Simulation summary

Ba2MnZn2As2O2 (I4/mmm, No. 139) | DFT (PBEsol) | density of states within about 0.2 eV of the Fermi level 0.354 states/eV per atom | spin polarisation near the Fermi level -75.58 % | largest spin moment on one atom 3.801 μB
HfAu4 (I4/m, No. 87) | HSE06 hybrid DFT | density of states within about 0.2 eV of the Fermi level 0.178 states/eV per atom | shear modulus (Hill average) 44.12 GPa | Young's modulus (Hill average) 121.2 GPa | elastic constant C11 195.5 GPa | elastic constant C12 127.9 GPa | elastic constant C13 152.6 GPa
CaZn2AlSi (I-4m2) | r2SCAN+SOC | density of states within about 0.2 eV of the Fermi level 0.174 states/eV per atom
L12 Pt3Ag (Pm-3m, No. 221) | DFT-LDA (remark: doubtful) | density of states within about 0.2 eV of the Fermi level 0.891 states/eV per atom
AgSn2 (Fm-3m), -0.8% biaxial strain in the (111) plane | MS-B86bl (remark: doubtful) | density of states within about 0.2 eV of the Fermi level 0.498 states/eV per atom | mean Fermi velocity 10.46 10⁵ m/s
Mg6Pd2Al (P-3m1, No. 164) | TM | density of states within about 0.2 eV of the Fermi level 0.274 states/eV per atom
rock-salt ScS (Fm-3m) | LAK | density of states within about 0.2 eV of the Fermi level 0.536 states/eV per atom | mean Fermi velocity 7.316 10⁵ m/s
Sc3AgAl3Ge2 (P-62m, No. 189) | LAK | density of states within about 0.2 eV of the Fermi level 0.494 states/eV per atom
TiZr2N (Immm) | HSE06 hybrid DFT | density of states within about 0.2 eV of the Fermi level 0.374 states/eV per atom | mean Fermi velocity 4.602 10⁵ m/s | shear modulus (Hill average) 91.76 GPa | Young's modulus (Hill average) 230.6 GPa | Poisson's ratio (Hill average) 0.257 | longitudinal speed of sound in a polycrystal 6.793 km/s
ordered Sn0.4Ge0.2Si0.4 (R-3m, No. 166) | DFT-LDA | density of states within about 0.2 eV of the Fermi level 0.138 states/eV per atom
WMoIrCo (Pmmm, No. 47) | HISS | density of states within about 0.2 eV of the Fermi level 0.344 states/eV per atom | mean Fermi velocity 8.476 10⁵ m/s
CuAl7 (P4/mmm, No. 123) | r2SCAN-L (remark: doubtful) | density of states within about 0.2 eV of the Fermi level 0.354 states/eV per atom
MnV3P2 (I4mm) | LAK | density of states within about 0.2 eV of the Fermi level 0.626 states/eV per atom | spin polarisation near the Fermi level 5.59 % | largest spin moment on one atom 3.550 μB
Mg2YPt2 (I4/mmm) | HSE06 hybrid DFT | density of states within about 0.2 eV of the Fermi level 0.372 states/eV per atom
Mo2CuRh (P4/mmm, No. 123) | optB88-vdW | density of states within about 0.2 eV of the Fermi level 1.057 states/eV per atom | mean Fermi velocity 3.470 10⁵ m/s
MnTeF (P3m1, No. 156), on the lattice of MnSeF | r2SCAN meta-GGA | density of states within about 0.2 eV of the Fermi level 0.278 states/eV per atom | mean Fermi velocity 6.763 10⁵ m/s | spin polarisation near the Fermi level 39.18 % | largest spin moment on one atom 4.201 μB
NbWS4 (P2/m) | LDA (VWN) | density of states within about 0.2 eV of the Fermi level 0.545 states/eV per atom
ZrNbV4 (F-43m) | HSE06 hybrid DFT | density of states within about 0.2 eV of the Fermi level 1.523 states/eV per atom
Ti3PtZn2 (P-3m1, No. 164) | WC | density of states within about 0.2 eV of the Fermi level 1.144 states/eV per atom
CaAgCuSi2 (I-4m2, No. 119), at 3 GPa | DFT (PBEsol) | density of states within about 0.2 eV of the Fermi level 0.274 states/eV per atom
HfGe2 (Cmcm, No. 63), -1% uniaxial strain along [001] | r2SCAN meta-GGA | density of states within about 0.2 eV of the Fermi level 0.274 states/eV per atom | energy relative to the unstrained cell 1.112 meV/atom | uniaxial stress, positive in tension -1.951 GPa
SrHg2Ge2 (I4/mmm, No. 139), on the lattice of SrHg2In2 | r2SCAN meta-GGA | density of states within about 0.2 eV of the Fermi level 0.308 states/eV per atom
LaCo2GeP (I4mm, No. 107) | OFR2 | density of states within about 0.2 eV of the Fermi level 0.579 states/eV per atom | spin polarisation near the Fermi level 10.66 % | largest spin moment on one atom 0.739 μB
Lu3SnC (Pm-3m) | DFT-LDA | density of states within about 0.2 eV of the Fermi level 0.406 states/eV per atom
SrLaAg2Ga2 (P-3m1) | r2SCAN+SOC | density of states within about 0.2 eV of the Fermi level 0.862 states/eV per atom
TiNbAl (P6_3/mmc, No. 194) | r2SCAN+SOC | density of states within about 0.2 eV of the Fermi level 0.422 states/eV per atom
V5Ge (Cmmm, No. 65), on the lattice of V5Sn | DFT-LDA | density of states within about 0.2 eV of the Fermi level 1.036 states/eV per atom
TiRu2CN2 (Cm, No. 8) | DFT (PBEsol) | density of states within about 0.2 eV of the Fermi level 0.553 states/eV per atom | Drude plasma energy (mean over directions) 2.696 eV | resistivity times mean free path, ρλ (mean over directions) 17.83 10⁻¹⁶ Ω m²
Ti2VSi2 (P4/mbm, No. 127), +1% uniaxial strain along [110], other dimensions held | HISS | density of states within about 0.2 eV of the Fermi level 0.318 states/eV per atom | energy relative to the unstrained cell 1.558 meV/atom | uniaxial stress, positive in tension 3.452 GPa
α′-Ag3In (Pm-3m) | MS2 | density of states within about 0.2 eV of the Fermi level 0.286 states/eV per atom | mean Fermi velocity 12.52 10⁵ m/s
epsilon-Ag3Sn (Pmmn, No. 59), +2% biaxial strain in the (001) plane | DFT-LDA | density of states within about 0.2 eV of the Fermi level 0.234 states/eV per atom | mean in-plane stress, positive in tension 2.422 GPa
Sc3CuIn2Al3 (P-62m) | HSE06 hybrid DFT | density of states within about 0.2 eV of the Fermi level 0.420 states/eV per atom